{"formula": "monoclinic CuTe2Cl", "sg": "No. 14", "xc": "DFT (PBE)", "ΔEf [eV atom⁻¹]": -0.29}
{"formula": "monoclinic Ca2Sc3Ge2Si2", "sg": "No. 14", "xc": "DFT (PBE)", "ΔEf [eV atom⁻¹]": -0.74}
{"formula": "tetragonal NaSi2BO6", "sg": "No. 82", "xc": "hybrid DFT (HSE06)", "calculated energy band gap [eV]": 6.37}
{"formula": "NaLi3SiS4", "sg": "Aea2", "xc": "r2SCANh", "ΔEf [eV atom⁻¹]": -1.33}